Relaxed structures from a DFT study of an ordered monolayer of the carboxylic acid C13H23F3O2 (R-COOH → RCOO* + H*, R = 12,12,12-trifluorododecyl, H* on a surface anion) on bare wurtzite ZnO(10-10)

They can include metastable forms, forms that only their symmetry keeps from distorting, and reference structures, such as a clean host or a free molecule. Many lattices were held, and may come from another functional. Learned potentials proposed many of the starting structures, and made any amorphous part.

A slab (26 C, 6 F, 46 H, 28 O and 24 Zn atoms), relaxed in rev-vdW-DF2 with the first 24 atoms held:
130
Lattice="-6.4513 5.1962 0 -3.2257 -5.1962 0 0 0 48" pbc="T T F"
O -4.84 -3.225 1
O -8.066 1.972 1
O -4.84 1.972 1
Zn -8.07 0.163 1.344
Zn -4.844 0.163 1.344
Zn -1.618 0.163 1.344
Zn -3.227 -2.618 1.815
Zn -6.453 2.578 1.815
Zn -3.227 2.578 1.815
O -6.457 -0.655 1.964
O -3.231 -0.655 1.964
O -6.457 4.541 1.964
O -3.223 -3.256 3.765
O -6.449 1.941 3.765
O -3.223 1.941 3.765
Zn -6.452 -0.017 3.878
Zn -3.227 -0.017 3.878
Zn -6.452 5.179 3.878
Zn -4.836 -2.64 4.675
Zn -8.061 2.556 4.675
Zn -4.836 2.556 4.675
O -8.065 -0.666 4.758
O -4.839 -0.666 4.758
O -1.613 -0.666 4.758
O -4.827 -3.249 6.594
Zn -8.07 -0.032 6.645
Zn -4.839 -0.033 6.649
Zn -1.621 -0.034 6.643
O -8.077 1.95 6.614
O -4.857 1.951 6.59
Zn -3.229 2.573 7.534
Zn -3.236 -2.65 7.612
O -3.221 -0.671 7.592
O -6.461 -0.633 7.61
Zn -6.46 2.525 7.602
O -6.46 4.525 7.605
O -3.243 1.921 9.385
Zn -6.447 5.185 9.442
O -3.245 -3.246 9.544
Zn -6.372 -0.056 9.524
Zn -3.333 -0.048 9.472
O -6.461 1.949 9.526
O -8.08 -0.692 10.398
O -1.62 -0.677 10.411
Zn -4.926 -2.596 10.472
O -4.831 -0.694 10.468
Zn -8.081 2.478 10.533
Zn -4.804 2.495 10.45
H -1.645 -0.243 11.298
H -8.048 -0.326 11.379
O -2.136 1.507 12.116
O -4.364 1.952 12.297
O -7.873 2.369 12.46
C -3.281 1.427 12.702
O -7.917 0.121 12.776
C -7.744 1.302 13.179
H -3.195 -0.446 13.679
C -3.327 0.612 13.978
H -4.333 0.71 14.414
H -1.252 0.923 14.488
H -5.776 2.93 14.485
C -7.399 1.499 14.641
H -5.658 -2.034 14.711
H -7.367 3.659 14.665
H -6.779 0.638 14.946
C -2.238 1.013 14.979
C -6.739 2.823 15.016
H -8.349 1.381 15.198
C -5.641 -2.77 15.539
H -2.244 0.289 15.814
H -3.563 -2.394 16.016
H -3.404 2.5 16.034
C -4.541 -2.402 16.538
H -4.806 -0.252 16.484
C -6.54 2.919 16.529
H -8.089 -0.906 16.567
H -6.442 5.078 16.58
H -5.937 2.058 16.882
H -7.523 2.812 17.031
C -5.883 4.217 16.993
C -4.746 -1.059 17.24
H -4.468 -3.199 17.304
H -2.657 -0.763 17.738
H -5.725 -1.062 17.758
H -3.885 1.42 18.14
C -3.641 -0.728 18.247
H -2.449 -3.889 18.542
C -5.82 4.342 18.514
H -7.344 0.481 18.618
C -3.816 0.635 18.918
H -5.278 3.473 18.935
H -6.846 4.279 18.927
H -3.604 -1.518 19.023
C -8.385 0.437 18.995
H -4.789 0.654 19.45
H -1.738 1.073 19.353
H -6.299 -2.072 19.917
C -2.697 0.993 19.9
H -1.599 -2.469 20.539
C -8.383 0.584 20.515
H -2.569 0.172 20.629
C -2.969 2.299 20.65
H -6.576 1.768 20.656
H -2.975 -4.578 20.884
H -7.941 -0.323 20.969
C -7.626 1.817 21.009
H -4.142 -2.433 21.18
H -3.949 2.222 21.162
H -5.562 -0.39 21.64
C -5.124 -2.527 21.679
H -5.03 -3.331 22.429
C -5.475 -1.209 22.376
C -7.656 1.964 22.528
H -7.144 4.069 22.563
H -5.757 2.979 22.748
H -2.248 -3.106 22.864
H -6.443 -1.29 22.897
F -3.218 -0.57 22.86
H -7.305 1.029 23
C -6.812 3.13 23.039
C -4.471 -0.761 23.404
F -4.822 0.439 23.969
F -4.318 -1.654 24.421
F -3.423 -4.75 24.582
C -6.907 3.265 24.561
F -8.05 -0.768 24.778
H -1.506 -1.827 24.878
H -6.495 2.375 25.062
C -6.168 4.461 25.094
F -6.245 4.562 26.45

A slab (26 C, 6 F, 46 H, 28 O and 24 Zn atoms), relaxed in rev-vdW-DF2 with the first 24 atoms held:
130
Lattice="9.677 0 0 0 5.1962 0 0 0 48" pbc="T T F"
O 1.611 1.972 1
O 4.837 1.972 1
O 8.062 1.972 1
Zn 1.607 0.163 1.344
Zn 4.833 0.163 1.344
Zn 8.059 0.163 1.344
Zn 3.224 2.578 1.815
Zn 6.45 2.578 1.815
Zn 9.676 2.578 1.815
O 3.22 4.541 1.964
O 6.446 4.541 1.964
O 9.671 4.541 1.964
O 0.003 1.941 3.765
O 3.228 1.941 3.765
O 6.454 1.941 3.765
Zn -0.001 5.179 3.878
Zn 3.225 5.179 3.878
Zn 6.45 5.179 3.878
Zn 1.616 2.556 4.675
Zn 4.841 2.556 4.675
Zn 8.067 2.556 4.675
O 1.612 4.53 4.758
O 4.838 4.53 4.758
O 8.064 4.53 4.758
O 4.855 1.947 6.594
O 8.078 1.938 6.585
O 1.598 1.952 6.611
Zn 1.605 5.165 6.65
Zn 4.848 5.159 6.647
Zn 8.07 5.157 6.641
Zn 6.475 2.533 7.596
Zn 9.655 2.521 7.615
Zn 3.238 2.556 7.559
O 3.217 4.546 7.587
O 6.47 4.524 7.585
O 9.674 4.519 7.633
O 6.535 1.92 9.467
O 9.624 1.92 9.531
O 3.26 1.958 9.456
Zn 6.382 5.146 9.465
Zn 3.362 5.179 9.466
Zn 9.63 5.15 9.475
Zn 1.637 2.508 10.405
Zn 4.905 2.606 10.425
O 1.634 4.506 10.395
O 4.859 4.52 10.428
O 8.053 4.412 10.49
Zn 8.047 2.393 10.733
H 7.883 4.893 11.346
H 1.689 4.971 11.271
O 1.676 1.437 12.074
O 7.157 1.086 12.167
O 5.067 1.939 12.291
O 9.454 2.563 12.481
C 5.955 1.095 12.632
C 0.599 1.641 12.764
H 4.875 4.555 13.074
H 1.885 4.414 13.438
C 5.534 0.045 13.642
H 9.183 0.037 13.558
H 7.229 3.888 13.596
C 0.344 0.676 13.894
C 6.643 4.462 14.338
C 1.527 5.002 14.304
H 4.88 0.551 14.375
H 2.378 0.441 14.607
H 9.624 1.245 14.751
H 7.349 5.167 14.812
H 5.386 2.805 14.949
H 2.73 2.612 15.055
H 0.32 3.401 15.088
H 7.785 2.149 15.295
C 6.115 3.5 15.405
C 1.15 4.046 15.43
C 2.315 3.185 15.909
C 7.242 2.715 16.076
H 5.553 4.07 16.173
H 3.137 3.839 16.257
H 0.751 4.62 16.289
H 7.978 3.425 16.5
H 1.116 1.557 16.677
H 3.545 0.834 16.767
H 6.065 1.029 16.763
H 8.503 0.439 17.044
C 1.915 2.234 17.032
C 6.791 1.755 17.176
C 3.071 1.408 17.587
C 7.953 1.001 17.825
H 1.461 2.816 17.858
H 3.856 2.086 17.971
H 6.241 2.318 17.957
H 8.678 1.73 18.237
H 1.861 4.963 18.306
H 4.282 4.259 18.496
H 6.808 4.496 18.514
C 2.635 0.454 18.695
H 9.243 3.922 18.819
C 7.522 0.037 18.929
C 3.781 4.84 19.296
H 2.139 1.032 19.501
C 8.687 4.492 19.589
H 4.55 0.329 19.696
H 6.962 0.594 19.704
H 9.407 0.029 20
H 2.566 3.193 19.99
H 4.974 2.51 20.313
H 7.529 2.801 20.286
C 3.311 3.899 20.402
H 0.269 2.214 20.664
C 8.235 3.546 20.701
C 4.444 3.12 21.067
H 2.775 4.481 21.173
C 9.388 2.823 21.4
H 5.182 3.824 21.484
H 7.659 4.115 21.455
H 3.237 1.446 21.77
H 0.419 3.563 21.806
F 5.838 0.81 22.126
H 8.232 1.124 22.138
C 3.905 2.22 22.178
F 1.137 0.524 22.531
C 8.875 1.928 22.529
H 3.319 2.802 22.907
C 4.977 1.513 22.955
H 8.267 2.507 23.242
C 0.285 1.27 23.33
F 5.764 2.373 23.672
F 4.472 0.602 23.835
F 1.076 2.168 23.99
F 9.467 0.407 24.262

A slab (26 C, 6 F, 46 H, 28 O and 24 Zn atoms), relaxed in rev-vdW-DF2 with the first 24 atoms held:
130
Lattice="9.677 0 0 0 5.1962 0 0 0 48" pbc="T T F"
O 1.611 1.972 1
O 4.837 1.972 1
O 8.062 1.972 1
Zn 1.607 0.163 1.344
Zn 4.833 0.163 1.344
Zn 8.059 0.163 1.344
Zn 3.224 2.578 1.815
Zn 6.45 2.578 1.815
Zn 9.676 2.578 1.815
O 3.22 4.541 1.964
O 6.446 4.541 1.964
O 9.671 4.541 1.964
O 0.003 1.941 3.765
O 3.228 1.941 3.765
O 6.454 1.941 3.765
Zn -0.001 5.179 3.878
Zn 3.225 5.179 3.878
Zn 6.45 5.179 3.878
Zn 1.616 2.556 4.675
Zn 4.841 2.556 4.675
Zn 8.067 2.556 4.675
O 1.612 4.53 4.758
O 4.838 4.53 4.758
O 8.064 4.53 4.758
O 8.041 1.942 6.584
O 1.629 1.95 6.596
O 4.852 1.953 6.615
Zn 1.627 5.161 6.648
Zn 4.84 5.165 6.649
Zn 8.05 5.16 6.639
Zn 9.666 2.543 7.548
Zn 6.465 2.523 7.625
Zn 3.233 2.559 7.598
O 6.448 4.52 7.63
O 9.665 4.53 7.555
O 3.242 4.55 7.619
O 9.62 1.925 9.411
Zn 0.074 5.154 9.43
O 6.486 1.921 9.545
O 3.232 1.966 9.508
Zn 6.46 5.15 9.474
Zn 3.114 5.183 9.51
Zn 1.551 2.62 10.38
O 8.072 4.419 10.431
O 1.581 4.534 10.422
Zn 4.835 2.493 10.532
O 4.819 4.503 10.453
Zn 8.095 2.422 10.638
H 8.19 4.895 11.299
H 4.829 4.959 11.337
O 8.786 1.155 12.088
O 4.89 1.398 12.202
O 1.202 1.988 12.25
C 0.313 1.143 12.565
O 6.557 2.848 12.563
C 5.896 1.836 12.914
H 0.921 4.37 12.882
C 0.672 0.035 13.53
H 6.585 0.033 13.729
H 2.68 0.761 13.791
C 6.241 1.005 14.134
H 9.453 4.949 14.11
C 1.86 0.387 14.427
H 8.07 2.091 14.44
H 5.301 0.779 14.67
H 2.227 4.665 14.919
H 0.932 2.257 14.998
C 7.293 1.612 15.059
C 1.493 1.433 15.481
H 3.332 2.565 15.486
H 6.187 3.421 15.526
H 7.791 0.8 15.619
C 6.747 2.629 16.061
H 0.794 0.984 16.216
C 2.689 2.034 16.217
H 8.558 3.798 16.213
H 3.316 1.228 16.646
H 6.017 2.134 16.732
C 7.866 3.259 16.891
H 1.563 3.748 16.906
H 4.007 4.279 17.234
C 2.265 3 17.324
H 8.473 2.454 17.353
H 6.747 4.999 17.543
H 9.191 0.203 18.037
C 3.424 3.728 18
C 7.386 4.21 17.986
H 1.684 2.445 18.088
H 4.126 2.991 18.436
H 2.25 0.229 18.647
H 6.736 3.659 18.694
C 8.54 4.858 18.752
H 4.679 0.82 19.004
C 2.962 4.699 19.085
H 9.177 4.066 19.194
H 7.443 1.408 19.408
C 4.105 0.256 19.765
C 8.087 0.621 19.85
H 0.201 1.836 19.875
H 2.385 4.143 19.851
H 4.819 4.728 20.201
H 2.925 1.95 20.419
H 7.446 0.078 20.572
C 9.247 1.279 20.597
H 5.335 2.535 20.848
C 3.621 1.209 20.858
H 0.226 0.496 21.026
H 8.124 3 21.272
H 3.027 0.642 21.598
C 4.761 1.931 21.575
C 8.784 2.225 21.704
H 0.876 3.473 21.728
H 5.462 1.189 21.99
H 3.6 3.631 22.314
H 8.158 1.668 22.428
C 0.267 2.892 22.446
C 4.248 2.828 22.703
F 6.204 4.212 22.661
H 0.928 2.117 22.869
H 8.85 4.642 23.17
H 3.652 2.25 23.429
C 5.353 3.489 23.481
C 9.457 3.812 23.568
F 1.779 5.133 23.563
F 6.145 2.586 24.139
H 8.823 3.259 24.281
C 0.903 4.419 24.365
F 4.887 4.367 24.412
F 1.66 3.482 25.008
F 0.453 0.099 25.309

A slab (13 C, 3 F, 23 H, 18 O and 16 Zn atoms), relaxed in rev-vdW-DF2 with the first 16 atoms held:
73
Lattice="-3.2257 5.1962 0 -3.2257 -5.1962 0 0 0 48" pbc="T T F"
O -4.84 1.972 1
O -1.615 1.972 1
Zn -4.844 0.163 1.344
Zn -1.618 0.163 1.344
Zn -3.227 -2.618 1.815
Zn -3.227 2.578 1.815
O -3.231 -0.655 1.964
O -3.231 4.541 1.964
O -3.223 -3.255 3.765
O -3.223 1.941 3.765
Zn -3.227 -0.017 3.878
Zn -3.227 5.179 3.878
Zn -4.836 2.556 4.675
Zn -1.61 2.556 4.675
O -4.839 -0.666 4.758
O -1.613 -0.666 4.758
Zn -1.622 -0.037 6.646
O -1.601 1.947 6.596
O -4.85 1.953 6.594
Zn -4.839 -0.029 6.65
Zn -3.226 2.574 7.537
Zn -3.223 -2.668 7.616
O -3.236 -0.681 7.592
O -3.226 4.566 7.617
O -3.223 1.927 9.397
Zn -3.134 -0.051 9.464
Zn -0.115 -0.034 9.514
O -3.222 -3.243 9.558
O -4.844 -0.664 10.401
Zn -1.655 2.517 10.426
O -1.636 -0.692 10.485
Zn -4.777 2.592 10.485
H -4.813 -0.216 11.283
O -4.332 1.427 12.108
O -2.177 2.106 12.292
C -3.154 1.359 12.625
H -1.074 -0.48 12.997
H -3.547 -0.554 13.489
C -2.931 0.335 13.718
C -1.465 -0.037 13.932
H -0.879 0.883 14.103
H -2.559 3.436 14.482
H -3.366 0.761 14.645
H -1.803 -1.949 14.904
C -1.265 -1 15.102
C -3.015 3.903 15.375
H -5.704 -0.335 15.52
H -4.117 -3 15.94
H -1.726 -0.573 16.016
H -3.355 2.068 16.479
C -2.785 3.012 16.596
C -4.538 -2.511 16.84
H -3.968 -1.568 16.961
H -5.666 0.907 17.409
H -3.208 3.503 17.495
H -1.667 0.86 17.95
C -4.306 -3.402 18.059
C -2.835 -3.75 18.292
H -2.247 -2.817 18.37
H -3.917 -0.223 18.993
H -1.483 2.297 18.961
C -5.847 0.603 19.548
H -3.175 4.847 19.454
C -4.376 0.314 19.843
H -3.828 1.267 19.951
H -3.066 -4.071 20.415
F -2.091 -1.425 20.488
H -4.707 -1.498 21.019
C -4.216 -0.516 21.119
C -2.781 -0.774 21.489
F -2.088 0.383 21.74
H -4.68 -0.003 21.979
F -2.663 -1.554 22.605

A slab (13 C, 3 F, 23 H, 18 O and 16 Zn atoms), relaxed in rev-vdW-DF2 with the first 16 atoms held:
73
Lattice="6.4513 0 0 0 5.1962 0 0 0 48" pbc="T T F"
O 1.611 1.972 1
O 4.837 1.972 1
Zn 1.607 0.163 1.344
Zn 4.833 0.163 1.344
Zn 3.224 2.578 1.815
Zn 6.45 2.578 1.815
O 3.22 4.541 1.964
O 6.446 4.541 1.964
O 0.003 1.941 3.765
O 3.228 1.941 3.765
Zn 3.225 5.179 3.878
Zn 6.45 5.179 3.878
Zn 1.616 2.556 4.675
Zn 4.841 2.556 4.675
O 1.612 4.53 4.758
O 4.838 4.53 4.758
O 1.584 1.941 6.6
O 4.868 1.947 6.592
Zn 4.859 5.163 6.648
Zn 1.598 5.151 6.652
Zn 3.228 2.541 7.52
Zn 6.448 2.541 7.636
O 3.238 4.527 7.567
O 6.444 4.536 7.645
O 3.233 1.911 9.389
Zn 3.143 5.134 9.443
Zn 0.104 5.146 9.541
O 6.436 1.938 9.57
Zn 1.666 2.597 10.436
Zn 4.775 2.452 10.484
O 1.649 4.51 10.455
O 4.839 4.462 10.46
H 4.786 4.928 11.33
O 4.335 1.43 12.16
O 2.117 1.922 12.275
C 3.146 1.299 12.664
H 1.468 4.287 12.979
C 3.007 0.339 13.826
H 3.828 4.798 13.772
C 1.647 4.839 13.916
H 0.85 0.402 13.989
H 0.186 2.468 14.287
H 3.195 0.929 14.745
H 2.445 3.192 15.068
C 1.587 3.894 15.113
C 0.294 3.084 15.2
H 5.877 3.771 15.212
H 5.408 0.658 15.659
H 1.72 4.47 16.05
C 0.253 2.196 16.443
C 5.457 1.321 16.542
H 1.151 1.545 16.457
H 4.553 1.962 16.492
H 4.175 4.063 17.082
H 0.329 2.829 17.349
H 3.264 0.187 17.824
C 5.413 0.485 17.82
C 4.186 4.777 17.928
H 6.329 5.064 17.884
H 2.977 2.291 18.624
H 5.45 1.158 18.697
H 2.001 3.664 19.171
C 4.136 4.014 19.251
C 2.921 3.094 19.379
H 5.064 3.424 19.374
F 1.483 0.636 20.075
H 4.131 4.742 20.085
C 2.833 2.484 20.78
F 0.445 2.383 20.906
C 1.601 1.649 20.997
H 3.706 1.842 20.989
H 2.817 3.275 21.549
F 1.59 1.051 22.229

A slab (13 C, 3 F, 23 H, 18 O and 16 Zn atoms), relaxed in rev-vdW-DF2 with the first 16 atoms held:
73
Lattice="-3.2257 5.1962 0 -3.2257 -5.1962 0 0 0 48" pbc="T T F"
O -4.84 1.972 1
O -1.615 1.972 1
Zn -4.844 0.163 1.344
Zn -1.618 0.163 1.344
Zn -3.227 -2.618 1.815
Zn -3.227 2.578 1.815
O -3.231 -0.655 1.964
O -3.231 4.541 1.964
O -3.223 -3.255 3.765
O -3.223 1.941 3.765
Zn -3.227 -0.017 3.878
Zn -3.227 5.179 3.878
Zn -4.836 2.556 4.675
Zn -1.61 2.556 4.675
O -4.839 -0.666 4.758
O -1.613 -0.666 4.758
Zn -1.618 -0.034 6.646
O -1.597 1.95 6.598
O -4.846 1.954 6.594
Zn -4.835 -0.028 6.65
Zn -3.224 2.577 7.538
Zn -3.217 -2.667 7.616
O -3.231 -0.68 7.59
O -3.222 4.568 7.615
O -3.22 1.929 9.398
Zn -3.129 -0.05 9.461
Zn -0.11 -0.029 9.511
O -3.211 -3.239 9.559
O -4.841 -0.665 10.396
Zn -1.649 2.52 10.42
O -1.63 -0.687 10.484
Zn -4.767 2.598 10.495
H -4.815 -0.216 11.278
O -4.326 1.413 12.105
O -2.172 2.089 12.283
C -3.132 1.309 12.584
H -3.137 -0.76 12.977
H -0.751 0.179 13.203
C -2.875 0.157 13.538
C -1.442 0.081 14.058
H -3.609 0.22 14.361
H -2.327 -3.664 14.509
H -1.27 -0.923 14.487
H -1.487 2.132 14.756
C -1.13 1.147 15.112
C -2.868 -3.942 15.434
H -5.708 0.258 15.732
H -3.744 2.682 15.944
H -1.697 0.926 16.037
H -2.957 -1.937 16.237
C -2.561 -2.929 16.536
C -4.299 2.396 16.859
H -3.901 1.405 17.157
H -5.216 -1.254 17.395
H -3.111 -3.207 17.456
H -1.211 -0.803 17.682
C -4.012 3.409 17.966
C -2.527 3.572 18.29
H -2.093 2.582 18.52
H -1.326 -2.092 18.884
H -3.462 -0.141 19.008
H -5.935 0.317 19.229
C -5.516 -0.679 19.467
C -4.046 -0.532 19.86
H -3.629 -1.524 20.107
H -2.861 4.153 20.341
F -1.681 1.143 20.525
H -4.287 1.407 20.842
C -3.891 0.401 21.064
C -2.465 0.579 21.509
F -1.865 -0.609 21.842
H -4.452 0.013 21.931
F -2.357 1.396 22.598

A slab (26 C, 6 F, 46 H, 44 O and 40 Zn atoms), relaxed in rev-vdW-DF2 with the first 40 atoms held:
162
Lattice="-12.9026 5.1962 0 -3.2257 -5.1962 0 0 0 48" pbc="T T F"
O -8.066 -3.225 1
O -4.84 -3.225 1
O -14.517 1.971 1
O -11.291 1.972 1
O -8.066 1.972 1
Zn -14.521 0.163 1.344
Zn -11.295 0.163 1.344
Zn -8.07 0.163 1.344
Zn -4.844 0.163 1.344
Zn -1.618 0.163 1.344
Zn -6.453 -2.618 1.815
Zn -3.227 -2.618 1.815
Zn -12.904 2.578 1.815
Zn -9.678 2.578 1.815
Zn -6.453 2.578 1.815
O -12.908 -0.656 1.964
O -9.682 -0.656 1.964
O -6.457 -0.656 1.964
O -3.231 -0.656 1.964
O -12.908 4.541 1.964
O -6.449 -3.256 3.765
O -3.223 -3.256 3.765
O -12.9 1.941 3.765
O -9.674 1.941 3.765
O -6.449 1.941 3.765
Zn -12.903 -0.017 3.878
Zn -9.678 -0.017 3.878
Zn -6.452 -0.017 3.878
Zn -3.227 -0.017 3.878
Zn -12.903 5.179 3.878
Zn -8.061 -2.64 4.675
Zn -4.836 -2.64 4.675
Zn -14.513 2.556 4.675
Zn -11.287 2.556 4.675
Zn -8.061 2.556 4.675
O -11.29 -0.666 4.758
O -8.065 -0.666 4.758
O -4.839 -0.666 4.758
O -1.613 -0.666 4.758
O -11.29 4.53 4.758
O -8.05 -3.237 6.617
O -4.825 -3.247 6.584
Zn -14.525 -0.04 6.65
Zn -11.29 -0.013 6.642
Zn -1.597 -0.033 6.65
O -14.483 1.941 6.592
O -8.073 1.928 6.58
O -11.306 1.965 6.6
Zn -8.053 -0.061 6.663
Zn -4.843 -0.031 6.66
Zn -3.2 -2.633 7.536
Zn -9.68 2.594 7.524
Zn -6.411 -2.62 7.565
O -9.694 -0.686 7.58
O -12.895 -0.616 7.62
O -6.444 -0.635 7.644
O -3.211 -0.646 7.595
Zn -12.902 2.525 7.644
Zn -6.477 2.521 7.558
O -12.906 4.512 7.607
O -3.189 -3.282 9.391
Zn -9.6 0 9.43
O -9.676 1.963 9.387
O -6.397 -3.271 9.491
Zn -13.009 -0.03 9.521
Zn -3.315 -0.049 9.484
O -6.479 1.954 9.509
Zn -12.809 5.133 9.487
Zn -6.415 -0.055 9.632
O -12.9 1.959 9.595
Zn -8.035 -2.471 10.11
Zn -4.757 -2.58 10.421
O -11.28 -0.663 10.402
O -1.611 -0.695 10.422
O -8.088 -0.627 10.442
Zn -8.111 2.51 10.439
O -4.812 -0.679 10.481
Zn -14.567 2.469 10.507
Zn -11.22 2.606 10.494
O -11.297 4.515 10.503
H -11.234 -0.222 11.285
H -1.607 -0.226 11.29
O -4.388 -3.666 12.082
O -10.703 1.461 12.115
O -8.514 2.05 12.321
O -2.191 -3.143 12.385
C -9.556 1.416 12.698
C -3.293 -3.67 12.755
H -9.707 -1.314 12.781
H -13.22 4.08 13.04
H -8.011 -0.901 13.078
C -9.013 -0.914 13.542
H -6.08 1.522 13.671
H -11.605 4.38 13.694
C -9.43 0.525 13.911
C -12.683 4.497 13.911
C -3.339 -4.399 14.075
H -7.625 -3.34 14.138
H -12.948 1.772 14.193
H -10.403 0.491 14.422
H -4.357 -4.298 14.482
C -5.448 1.916 14.491
H -8.679 0.961 14.591
H -2.627 -3.935 14.775
C -9.05 -1.822 14.769
H -5.863 -0.866 14.763
C -12.601 2.255 15.126
H -11.495 2.255 15.08
H -10.072 -1.799 15.197
C -13.081 3.704 15.157
H -1.282 -1.466 15.259
H -4.216 -0.534 15.318
H -12.829 -0.483 15.362
H -8.381 -1.415 15.554
C -5.284 -0.423 15.597
C -5.63 1.058 15.744
H -5.766 -3.157 16.01
H -6.684 1.143 16.079
H -12.679 4.205 16.06
C -12.55 -0.003 16.322
H -11.442 0.001 16.346
C -13.056 1.439 16.337
H -14.162 1.44 16.39
H -9.538 2.435 16.505
H -4.139 -2.791 16.611
H -5.027 1.487 16.566
C -5.214 -2.676 16.842
C -5.565 -1.19 16.891
H -6.635 -1.077 17.153
H -2.363 -0.214 17.34
H -12.721 1.936 17.266
C -13.062 -0.857 17.481
C -9.267 2.92 17.464
H -8.162 2.968 17.478
H -10.942 4.297 17.455
H -9.3 0.171 17.634
H -5.004 -0.715 17.721
H -0.782 0.273 17.983
C -5.535 -3.397 18.151
C -1.87 0.335 18.163
H -6.62 -3.335 18.349
H -12.809 -0.364 18.441
F -2.333 -2.554 18.607
F -9.111 -2.28 18.634
C -9.127 0.652 18.614
H -10.853 1.965 18.585
C -9.75 2.049 18.622
H -8.033 0.734 18.74
H -5.042 -2.866 18.987
F -13.306 3.284 19.445
C -2.204 -0.335 19.499
C -1.762 -1.771 19.582
H -10.79 -0.396 19.558
H -9.514 2.546 19.583
H -3.291 -0.32 19.687
C -9.712 -0.23 19.72
C -9.066 -1.585 19.821
F -7.744 -1.511 20.172
H -1.718 0.198 20.334
H -9.597 0.25 20.707
F -9.679 -2.38 20.754
F -2.094 -2.346 20.779

A slab (26 C, 6 F, 46 H, 44 O and 40 Zn atoms), relaxed in rev-vdW-DF2 with the first 40 atoms held:
162
Lattice="3.2257 10.3924 0 -6.4513 5.1962 0 0 0 48" pbc="T T F"
O -1.615 1.972 1
O -4.84 7.168 1
O -1.615 7.168 1
O 1.611 7.168 1
O -1.615 12.364 1
Zn -4.844 5.359 1.344
Zn -1.618 5.359 1.344
Zn 1.607 5.359 1.344
Zn -1.618 10.555 1.344
Zn 1.607 10.555 1.344
Zn -0.001 2.578 1.815
Zn -3.227 7.774 1.815
Zn -0.001 7.774 1.815
Zn -3.227 12.97 1.815
Zn -0.001 12.97 1.815
O -3.231 4.541 1.964
O -0.005 4.541 1.964
O -3.231 9.737 1.964
O -0.005 9.737 1.964
O -3.231 14.933 1.964
O 0.003 1.941 3.765
O -3.223 7.137 3.765
O 0.003 7.137 3.765
O -3.223 12.333 3.765
O 0.003 12.333 3.765
Zn -3.227 5.179 3.878
Zn -0.001 5.179 3.878
Zn -3.227 10.376 3.878
Zn -0.001 10.376 3.878
Zn -3.227 15.572 3.878
Zn -1.61 2.556 4.675
Zn -4.836 7.752 4.675
Zn -1.61 7.752 4.675
Zn 1.616 7.752 4.675
Zn -1.61 12.948 4.675
O -4.839 4.53 4.758
O -1.613 4.53 4.758
O -4.839 9.726 4.758
O -1.613 9.726 4.758
O 1.612 9.726 4.758
O -1.603 1.956 6.628
Zn -4.836 5.161 6.642
Zn 1.583 5.183 6.642
O -4.841 7.139 6.584
O -1.584 7.132 6.595
O 1.577 7.159 6.592
O -1.618 12.327 6.58
Zn -1.601 5.147 6.655
Zn -1.605 10.341 6.661
Zn 1.587 10.354 6.66
Zn -3.212 7.751 7.524
Zn -3.24 12.958 7.521
Zn 0.033 2.551 7.589
O -3.233 4.503 7.575
O 0.006 4.537 7.647
Zn -0.005 7.768 7.635
O -3.257 9.73 7.562
O -0.007 9.755 7.648
Zn -0.028 12.905 7.583
O -3.222 14.947 7.593
Zn -3.153 5.158 9.436
O -3.205 7.127 9.393
Zn -3.175 10.356 9.428
O -3.264 12.329 9.382
O 0.08 1.923 9.537
Zn -0.092 5.195 9.535
Zn 3.118 10.324 9.48
O -0.061 12.318 9.527
O -0.004 7.155 9.552
Zn -0.024 10.292 9.639
Zn -1.61 2.625 10.178
O -4.84 4.48 10.387
O -1.645 4.489 10.427
Zn -1.648 7.858 10.442
Zn -4.731 7.659 10.509
Zn 1.642 7.85 10.454
O -4.859 9.657 10.466
O -1.684 9.768 10.46
O 1.616 9.757 10.499
Zn -1.706 12.843 10.461
H -4.814 4.933 11.267
H -4.801 10.169 11.311
O -4.232 6.535 12.116
O 2.031 6.694 12.057
O -2.021 7.033 12.241
O -2.231 12.439 12.343
H -0.75 2.079 12.504
C -3.018 6.313 12.529
H -0.886 4.648 12.598
C -3.289 11.802 12.663
H -2.501 2.216 12.856
H -3.44 4.282 13.003
H -1.674 9.622 13.052
C -1.503 2.086 13.324
H 1.298 10.357 13.348
C -2.82 5.097 13.419
C -1.362 4.657 13.592
H -5.958 5.156 13.585
H -4.108 10.17 13.746
C -3.253 10.863 13.844
C -1.945 10.096 14.012
C 1.741 11.111 14.025
H -0.832 5.415 14.187
C -1.215 3.276 14.252
H -1.132 10.801 14.25
H -3.279 5.331 14.399
H -0.498 7.766 14.369
C -0.107 0.215 14.477
H -0.186 3.181 14.645
H -3.466 11.47 14.745
H -2.909 8.351 14.836
H 2.351 8.636 14.927
H 1.076 11.173 14.909
H -1.674 13.446 14.9
H -6.003 6.213 15.002
H -1.884 3.205 15.133
C -2.078 9.037 15.103
C -0.81 8.22 15.329
C -3.449 14.59 15.404
H 0.649 5.947 15.644
H 0.01 8.888 15.643
C -2.117 13.935 15.789
H -4.621 4.32 16.108
H -1.845 6.469 16.052
H -2.384 9.517 16.055
H 2.473 9.703 16.326
C -1.011 7.125 16.375
H -0.748 11.476 16.377
C 0.228 6.264 16.619
H -4.968 8.984 16.605
H -3.092 12.213 16.687
C -2.273 12.918 16.925
H -0.921 4.481 16.998
H 1.011 6.874 17.108
C -1.001 12.125 17.234
H -1.337 7.576 17.332
H -0.155 12.818 17.374
C -0.076 5.026 17.459
C 1.103 4.067 17.608
H -4.129 6.735 17.632
H -0.077 2.271 17.837
H -2.603 13.45 17.838
F 0.538 9.679 17.956
H -4.512 9.778 18.122
C 0.727 2.804 18.379
H -1.954 10.507 18.354
H -0.43 5.334 18.461
C -1.171 11.273 18.495
F -3.176 4.463 18.595
C -4.546 7.055 18.604
H -5.715 5.23 18.872
C 0.079 10.55 18.917
H -3.738 7.588 19.135
F 1.119 11.406 19.18
H -1.471 11.903 19.348
H 0.294 3.089 19.357
C -4.961 5.825 19.415
C -3.809 4.911 19.731
F -0.115 9.807 20.049
F -4.213 3.791 20.416
H -5.411 6.12 20.376
F -2.848 5.512 20.494
